First-principles data

IrO2Br → IrO2 + Br (gas phase) | r2SCAN-D4//ωB97X-D3(BJ) (remark: not checked against measurements) | 0 K bond dissociation energy: 3.34 eV
the gas-phase dissociation HfCp2Br → HfCpBr + Cp | B2GP-PLYP-D3(BJ)//ωB97X-D3(BJ) (remark: not checked against measurements; a ground state's spin is unsure) | 0 K bond dissociation energy: 4.80 eV
the gas-phase dissociation SiEt → Si + C2H5 | CCSD(T)//ωB97X-D3(BJ) (remark: not checked against measurements) | 0 K bond dissociation energy: 2.77 eV
gas-phase dissociation BCl2(OSiMe3) → BCl2 + OSiMe3 | B2GP-PLYP-D3(BJ)//ωB97X-D3(BJ) (remark: not checked against measurements) | 0 K bond dissociation energy: 6.53 eV
TiCl3Br → TiCl2Br + Cl (gas phase) | CCSD(T)//ωB97X-D3(BJ) (remark: not checked against measurements; some of this molecule's thresholds have a large triples correction) | 0 K bond dissociation energy: 3.98 eV
gas-phase dissociation SnHEt3 → SnEt3 + H | ωB97M-V//ωB97X-D3(BJ) (remark: not checked against measurements) | 0 K bond dissociation energy: 3.21 eV
gas-phase dissociation HNEt2 → NEt2 + H, parent molecule: diethylamine | PBE0-D3(BJ)//ωB97X-D3(BJ) (remark: not checked against measurements) | 0 K bond dissociation energy: 3.78 eV
gas-phase dissociation NiMe → Ni + CH3 | CCSD(T)//ωB97X-D3(BJ) (remark: not checked against measurements) | 0 K bond dissociation energy: 2.60 eV
cleavage of the SnCl3–OCH2CF3 bond in gas-phase SnCl3(OCH2CF3) | B2GP-PLYP-D3(BJ)//ωB97X-D3(BJ) (remark: not checked against measurements) | 0 K bond dissociation energy: 3.19 eV
the gas-phase dissociation AlCl2(NiPr2) → AlCl(NiPr2) + Cl | PBE0-D3(BJ)//ωB97X-D3(BJ) (remark: not checked against measurements) | 0 K bond dissociation energy: 4.97 eV
the gas-phase dissociation ZrCl2(OMe)2 → ZrCl(OMe)2 + Cl | r2SCAN-D4//ωB97X-D3(BJ) (remark: not checked against measurements) | 0 K bond dissociation energy: 5.10 eV
gas-phase dissociation Mg(NEt2)(OH) → Mg(NEt2) + OH | PBE0-D3(BJ)//ωB97X-D3(BJ) (remark: not checked against measurements) | 0 K bond dissociation energy: 4.48 eV
gas-phase dissociation BEt2Cl → BEtCl + C2H5 | PBE0-D3(BJ)//ωB97X-D3(BJ) (remark: not checked against measurements) | 0 K bond dissociation energy: 4.17 eV
GaFCl2 → GaCl2 + F (gas phase) | ωB97M-V//ωB97X-D3(BJ) (remark: not checked against measurements) | 0 K bond dissociation energy: 5.14 eV
gas-phase dissociation Mo(CO)4(CNMe) → Mo(CO)4 + CNMe, CNMe: methyl isocyanide | PBE0-D3(BJ)//ωB97X-D3(BJ) (remark: not checked against measurements) | 0 K bond dissociation energy: 1.88 eV
MoF4Cl2 → MoF3Cl2 + F (gas phase) | ωB97M-V//ωB97X-D3(BJ) (remark: not checked against measurements) | 0 K bond dissociation energy: 3.00 eV